Calculated properties

DFT (r2SCAN) predicts that the (11-20) surface of InAlBP3 [P3m1] (9.3 Å film) has an IP of 5.2 eV.
DFT (LDA) predicts that a 2D sheet of PbMn2Br6 has an IP of 6.6 eV.